Calculated properties

GaN (gallium nitride), Al_i by the study of a defect in DD-RSH-CAM (with r²SCAN's lattice and size correction) => deepest defect level from the nearest band edge (DD-RSH-CAM) 0.51 eV
Ba6Si2O (P21/c), Si_O by the study of a defect in DD-RSH-CAM (with r²SCAN's lattice and size correction) => deepest defect level from the nearest band edge (DD-RSH-CAM) 0.09 eV
Be2Ge2AsP3 (C2), Mg_i by the study of a defect in DD-RSH-CAM (with r²SCAN's lattice and size correction) => deepest defect level from the nearest band edge (DD-RSH-CAM) 0.59 eV
Ba2SnS4 (barium tin sulfide) (P21/c), Vac_S by the study of a defect in DD-RSH-CAM (with r²SCAN's lattice and size correction) => deepest defect level from the nearest band edge (DD-RSH-CAM) 1.76 eV, DD-RSH-CAM depth of the anion-vacancy donor level below the CBM 2.05 eV
HoSeBr (Pmmn), Vac_Se by the study of a defect in DD-RSH-CAM (with r²SCAN+rVV10's lattice and size correction) (remark: 4f levels left out) => deepest defect level from the nearest band edge (DD-RSH-CAM) 1.37 eV, DD-RSH-CAM depth of the anion-vacancy donor level below the CBM 0.84 eV